Within DFT (PBEsol), CoNi2RuSi8 (space group P4/mmm) (remark: doubtful: it includes the strain energy of another functional's geometry) is found to have a Ni3RuSi8–Co3RuSi8 mixing energy (Pm-3m endmembers as reference) of -8.083 meV per atom.